DFT results

Task: estimate the r2SCAN result for P substituting for N (next to 3 Hf and 3 Nb) in HfNbN2 [P-6m2] (1 in 24).
Answer: cell length a 3.076 Å, lattice parameter c 16.64 Å, average distance from the dopant site to its 6 nearest neighbors 2.378 Å and per-atom volume change ΔV/V0 2.151 %

Task: estimate the SevenNet-0 (machine-learned potential) result for FeScGe [I4/mmm] (remark: doubtful: it relaxed to a cell whose proportions differ from the given one's by over 8%).
Answer: lowest zone-center optical phonon frequency (negative if imaginary) 87.43 cm^-1

Q: What does LDA give for AgCuS (copper silver sulfide) [Pnma] (remark: doubtful: it includes the strain energy of another functional's geometry)?
A: The ΔEf is -0.13 eV/atom.

Task: estimate the PBEsol result for MoPAs(010) [Cmc21] (5.7 Å film).
Answer: vacuum work function 4.86 eV

Task: estimate the LDA result for lithium replacing arsenic (4-fold site) in Cd2GeAs4 [Pnma] (1 in 16) (remark: doubtful: it includes the strain energy of another functional's geometry).
Answer: substitutional energy 0.23 eV

Q: What does r2SCAN give for a neutral Ga-on-B antisite in a sheet of GaBNP (32-atom cell)?
A: The theoretical largest Eg near the Fermi energy is 1.522 eV and the theoretical HOMO-LUMO gap is 1.522 eV.

Task: estimate the r²SCAN+SOC result for BaBi5 [Immm].
Answer: theoretical E_gap 0.00 eV

Task: estimate the HSE06 result for silver replacing copper in AlCu2Ti [Fm-3m] (1 in 16).
Answer: substitutional energy 0.73 eV

Task: estimate the HSE06 result for a neutral platinum-on-tantalum antisite defect in PtRuTa2 [I4/mmm] (32-atom cell, from the pure elements) (remark: doubtful: it includes the strain energy of another functional's geometry).
Answer: E_f -0.69 eV

Task: estimate the PET-MAD-S 1.6+D3(BJ) (machine-learned potential) result for a 2D sheet of AsP3 [Pm] (4 layers).
Answer: cleaving energy 0.38 J m⁻²

Q: What does mBEEF give for Pb substituting for Ti in HfTi2N [Cmmm] (1 in 18)?
A: The average DOS within approximately ±0.4 eV of the Fermi level is 0.573 states/eV per atom.

Q: What does M05-2X give for rhenium replacing indium in hexagonal indium mononitride (1 in 24) (remark: doubtful)?
A: The total spin moment ms of the cell is 2 μB.

Task: estimate the r2SCAN result for La5As4Bi(110) [I4/mmm] (9.3 Å film).
Answer: conduction band minimum below the vacuum level 3.70 eV

Task: estimate the PBEsol result for Mo3CsS3(0001) [P63/m] (6.6 Å film).
Answer: surface formation energy 0.99 J m⁻²

Q: What does HSE12 give for InTlCo3O8 [Cm] (remark: doubtful)?
A: The theoretical E_gap is 1.58 eV.

Task: estimate the r²SCAN+rVV10 result for Bi8Te3 [R-3m].
Answer: C33 37.96 GPa, C44 25.42 GPa and isotropic Poisson ratio (VRH) 0.266

Task: estimate the HSE03 result for Al3MnY3Si2(10-10) [P-62m] (17.7 Å film) (remark: not the ground state).
Answer: net spin moment 0.36 μB/atom

Q: What does r2SCAN give for TaNb2W2Mo [Amm2]?
A: The cell length a is 3.209 Å, the cell parameter along the b axis is 4.532 Å, the lattice parameter c is 13.82 Å, the mass density is 13.72 g/cm^3, the average nearest-neighbor distance is 2.759 Å and the smallest interatomic separation is 2.726 Å.

Task: estimate the SG4 result for the (101) surface of BeCu2I4 [I-42m] (15.8 Å film).
Answer: E_vac − E_VBM 5.18 eV

Q: What does PBEsol give for AuCsTeSe2 [C2/c]?
A: The electron effective mass m* is 0.25 m₀.

Task: estimate the r2SCAN result for NiInO3(001) [Pnma] (10.2 Å film).
Answer: average DOS within approximately ±0.2 eV of the Fermi level 0.159 states/eV per atom, spin polarisation near the Fermi level 98.50 % and maximum spin magnetic moment on a single atom 0.939 μB

Task: estimate the PET-MAD-S 1.6 (machine-learned potential) result for orthorhombic barium metasilicate(001) (12.4 Å film).
Answer: surface formation energy 0.51 J m⁻²

In the lab, NbSe2 (trigonal prismatic polymorph) shows a band gap of 0 eV (a metal, no gap).
Task: estimate the HSE12s result for 1T-niobium(IV) selenide.
Answer: theoretical E_gap 0.00 eV

Q: What does rMS-RPBEl give for VNbHf2N4(010) [Cm] (7.8 Å film) (remark: doubtful: it includes the strain energy of another functional's geometry)?
A: The surface formation energy is 2.49 J m⁻².

Task: estimate the HSE06 result for Cr2MoW3(101) [P4/mmm] (5.8 Å film) (remark: doubtful: it includes the strain energy of another functional's geometry).
Answer: surface formation energy 3.21 J m⁻²

Task: estimate the r2SCAN result for Al substituting for In in Ag7In [Fm-3m] (1 in 4).
Answer: average DOS within approximately ±0.4 eV of the Fermi level 0.230 states/eV per atom

Task: estimate the PBEsol result for the (11-20) surface of Sr2PdZn [R3m] (6.6 Å film).
Answer: average DOS within approximately ±0.2 eV of the Fermi level 0.645 states/eV per atom

Q: What does PBEsol give for PbScBa6O2 [Fm-3m]?
A: The ΔEf is -1.07 eV/atom.

Task: estimate the HSE12 result for CuYO3(100) [Pnma] (6.2 Å film).
Answer: conduction band minimum below the vacuum level 4.94 eV

Task: estimate the PBEsol result for tantalum replacing titanium (next to 4 Cu and 4 Ru) in CuRu3Ti4 [Pmmm] (1 in 16).
Answer: substitutional energy 0.52 eV

Q: What does LDA give for Ga2SSe2(010) [Cm] (5.6 Å film)?
A: The theoretical E_gap is 1.61 eV.

Q: What does HSE06 give for the (010) surface of SrInClBr2 [P21/m] (11.8 Å film)?
A: The E_vac − E_VBM is 6.18 eV.